First-principles data

Crystal & Case & Functional & Remark & Result \\
\hline
aminated m-HfO$_2$(001) with 3.8 bridging NH$_2$/nm² and 3.8 bridging OH/nm² & reaction O-H* + HfCl4 → O-HfCl3* + HCl at a full inhibitor layer of aniline (bound by aniline + NH2* → C6H6N* + NH3; 3.8 per nm²), less one molecule per cell,, 1.06 nm² surface unit cell & r²SCAN+rVV10 & not checked against measurements; the slab has a lower form & net reaction energy with reactants and products at infinite separation -0.63 eV \\
dried amorphous SiO2, with strained, exposed Si and 1.4 free OH per nm² & bis(ethylcyclopentadienyl)ruthenium adsorbed on a full inhibitor layer of aniline (bound by aniline → C6H6N* + H*; 1.4 per nm²), 1.45 nm² cell & transition-state theory on HSE06-D3(BJ)//r²SCAN+rVV10 & not checked against measurements; one patch of a glass that a learned potential made; the slab has a lower form; with estimated vibrations & Arrhenius activation energy E$_a$,des for desorption of the intact molecule, T = 250 °C 0.94 eV; log10 k$_{des}$ (k$_{des}$ in s⁻¹) for desorption of the intact molecule at 150 °C 7.0; log10 k$_{des}$ (k$_{des}$ in s⁻¹) for desorption of the intact molecule at 250 °C 9.1; log10 k$_{des}$ (k$_{des}$ in s⁻¹) for desorption of the intact molecule at 350 °C 10.6 \\